DFT results

tetragonal barium metatantalate (BaTa$_{2}$O$_{6}$) (P4/mmm), Va$_{Ta}^{0}$ center, 36-atom cell by PBEsol+SOC (remark: doubtful: the moment doesn't fit the electron count, so bands are partly filled on this k-mesh) -> net magnetic moment of the simulation cell (spin only) 0.783 Bohr magnetons, largest local spin magnetic moment μ$_{spin}$ 1.192 Bohr magnetons, magnitude of the largest atomic orbital magnetic moment 0.012 Bohr magnetons
rhombohedral IrCa$_{4}$O$_{6}$ (R$\bar{3}$c), Sr$_{Ca}$ center (8-fold site), 1 in 16 by GGA-PBEsol -> net magnetic moment of the simulation cell (spin only) 4 Bohr magnetons, largest local spin magnetic moment μ$_{spin}$ 0.484 Bohr magnetons
monoclinic CsHPtF$_{6}$ (C2), Fe$_{Pt}$ center, 1 in 4 by r²SCAN+rVV10 -> net magnetic moment of the simulation cell (spin only) 4 Bohr magnetons, largest local spin magnetic moment μ$_{spin}$ 3.175 Bohr magnetons
Pb4S3Te (Cmmm), As substituting for S (site 2 of 2), 1 in 12 by GGA-PBEsol (remark: doubtful) -> net magnetic moment of the simulation cell (spin only) 0.200 Bohr magnetons, largest local spin magnetic moment μ$_{spin}$ 0.037 Bohr magnetons
monoclinic lanthanum phosphate (LaPO$_{4}$) (P2$_{1}$/c), H$_{i}^{0}$ center, 24-atom cell by r²SCAN -> net magnetic moment of the simulation cell (spin only) 1 Bohr magnetons, largest local spin magnetic moment μ$_{spin}$ 0.090 Bohr magnetons
cubic barium disilicide, Ti$_{Ba}$ center, 1 in 8 by GGA-PBEsol -> net magnetic moment of the simulation cell (spin only) 1.945 Bohr magnetons, largest local spin magnetic moment μ$_{spin}$ 1.068 Bohr magnetons
tetragonal GaAuSe$_{2}$ (P4$_{2}$/m), Va$_{Ga}^{0}$ center, 32-atom cell by r²SCAN -> net magnetic moment of the simulation cell (spin only) 1 Bohr magnetons, largest local spin magnetic moment μ$_{spin}$ 0.182 Bohr magnetons
trigonal CaSrSi (P31m), Ga$_{Si}$ center (next to 6 Ca and 3 Sr), 1 in 9 by r²SCAN (remark: doubtful: the moment doesn't fit the electron count, so bands are partly filled on this k-mesh) -> net magnetic moment of the simulation cell (spin only) 0.750 Bohr magnetons, largest local spin magnetic moment μ$_{spin}$ 0.061 Bohr magnetons
cubic aluminum vanadate (AlVO$_{4}$) (F$\bar{4}$3m), Ti$_{V}$ center, 25% Ti by GGA-PBEsol -> net magnetic moment of the simulation cell (spin only) 1 Bohr magnetons, largest local spin magnetic moment μ$_{spin}$ 0.156 Bohr magnetons
rhombohedral TlRbS$_{2}$O$_{8}$ (R32), vanadium dopant on a sulfur site, 1 in 8 by DD-RSH-CAM -> net magnetic moment of the simulation cell (spin only) 1 Bohr magnetons
trigonal MoW$_{3}$SeTe$_{7}$ (P3m1), Bi$_{Te}$ center (site 3 of 7), 1 in 21 by r²SCAN+rVV10 (remark: doubtful: the moment doesn't fit the electron count, so bands are partly filled on this k-mesh) -> net magnetic moment of the simulation cell (spin only) 0.611 Bohr magnetons, largest local spin magnetic moment μ$_{spin}$ 0.123 Bohr magnetons
trigonal Ga$_{3}$InTeSe$_{3}$ (P3m1), In$_{Te}^{0}$ center, 32-atom cell by r²SCAN+D3(BJ) (remark: doubtful: the moment doesn't fit the electron count, so bands are partly filled on this k-mesh) -> net magnetic moment of the simulation cell (spin only) 0.778 Bohr magnetons, largest local spin magnetic moment μ$_{spin}$ 0.117 Bohr magnetons